Computed values

Task: estimate the r²SCAN result for tetragonal Ir₂Rh₅Mn in I4/mmm, No. 139.
Answer: PDOS(E_F) of manganese 3d orbitals per eV per atom of Mn 0.47, PDOS(E_F) of rhodium 4d orbitals per eV per atom of Rh 0.88 and PDOS(E_F) of iridium 5d orbitals per eV per atom of Ir 0.96

Task: estimate the r²SCAN result for monoclinic AlAgBa in C2/m, No. 12.
Answer: elastic modulus c11 61.1 GPa, elastic modulus c12 21.6 GPa, elastic modulus c13 21.2 GPa, elastic modulus c22 88.6 GPa, elastic modulus c23 17.2 GPa and elastic modulus c33 67.2 GPa

Task: estimate the r²SCAN result for LaTiTa3O11 in C2.
Answer: electron effective mass along a direction 5° from [101] 3.0 m0, electron m* at 21° relative to the a axis 13 m0 and electron effective mass along [010] 19 m0

Task: estimate the r²SCAN result for CeNCl in P4/nmm.
Answer: splitting of the top two valence bands 0.28 eV